Computed values

crystal, space group, theory, density of states N(E) averaged over approximately E_F ± 0.2 eV [states/eV per atom], average v_F [10⁵ m/s]
NbN, Fm-3m, PBE, 0.497, 8.184